At the DFT-PBEsol level, ordered Al0.25In0.75Sb0.5As0.5 (space group Pm) shows an average distance from the Sb site to its 4 nearest neighbors of 2.756 Å.